First-principles data

At the DFT-LDA level, SrCaTiSnO6 (I-4, No. 82) (-1.5% biaxial strain in the (100) plane, other dimensions held) shows a computed band gap of 2.93 eV.